Computed values

Formula  Method  Remark  Metal gate effective work function [eV]
crystalline Pt3Ti on amorphous Al2O3 with 7 O/nm² between them  r2SCAN meta-GGA  a learned potential made the glass; this method failed its lab check  6.213
crystalline HfTaN2 on amorphous HfO2 with 7 O/nm² between them  r2SCAN meta-GGA  a learned potential made the glass; this method failed its lab check  4.453
Mo3Ga on amorphous Al2O3  r2SCAN meta-GGA  a learned potential made the glass; this method failed a lab check: effective work function on HfO₂  4.157
film of Cu₃Mo on a-ZrO₂  r2SCAN meta-GGA  a learned potential made the glass; this method failed a lab check: effective work function on HfO₂  4.010
film of crystalline Au₃Ta on a-ZrO₂, with 4.5 interfacial O atoms per nm²  r2SCAN meta-GGA  a learned potential made the glass; this method failed its lab check  4.693
crystalline CrNb on amorphous Al2O3 with 7 O/nm² between them  r2SCAN meta-GGA  a learned potential made the glass; this method failed its lab check  4.323
crystalline TaZrN2 on amorphous HfSiO4  r2SCAN meta-GGA  a learned potential made the glass; this method failed its lab check  4.497
crystalline NbTiC2 on amorphous ZrO2 with 2 O/nm² between them  r2SCAN meta-GGA  a learned potential made the glass; this method failed its lab check  5.285
film of crystalline AlIr on a-HfO₂  r2SCAN meta-GGA  a learned potential made the glass; this method failed its lab check  3.972
film of largely disordered NbTl on a-ZrO₂  r2SCAN meta-GGA  a learned potential made the glass; this method failed its lab check  3.849
film of Zr₃Mn on a-ZrO₂  r2SCAN meta-GGA  a learned potential made the glass; this method failed a lab check: effective work function on HfO₂  3.678
film of crystalline Hf₃ScN₄ on a-HfO₂  r2SCAN meta-GGA  a learned potential made the glass; this method failed its lab check  3.294
film of largely disordered ZnZr on a-ZrO₂  r2SCAN meta-GGA  a learned potential made the glass; this method failed its lab check  3.781
film of crystalline Re₃Mo on a-HfO₂, with 7 interfacial O atoms per nm²  r2SCAN meta-GGA  a learned potential made the glass; this method failed its lab check  4.749
film of crystalline Nb₃AlN₄ on a-Al₂O₃, with 2 interfacial O atoms per nm²  r2SCAN meta-GGA  a learned potential made the glass; this method failed its lab check  3.809
film of crystalline Tc₃Ta on a-HfO₂, with 2 interfacial O atoms per nm²  r2SCAN meta-GGA  a learned potential made the glass; this method failed its lab check  4.267